Simulation summary

Sr6Bi2Al12O27 [R3] by HSE06 hybrid DFT => calculated smallest direct gap 4.76 eV, calculated Eg (with SOC) 4.21 eV, calculated direct gap Eg,dir with spin-orbit coupling included 4.21 eV